First-principles data

According to DFT-r2SCAN, the (010) face of LiBO₂ (space group #14) (6.6 Å film) has an ionization energy of 6.67 eV. At the DFT-r2SCAN level, the (001) surface of α-cristobalite-like CO2 (space group P41212) (9.9 Å film) shows an ionization energy of 9.45 eV. According to rev-vdW-DF2, a 2D slab of WSTe (space group #164) (3 layers) (remark: doubtful) has an ionization energy of 3.87 eV. At the DFT-r2SCAN level, the (0001) face of Al₂S₃ (space group #167) (5.4 Å film) shows an ionization energy of 6.19 eV.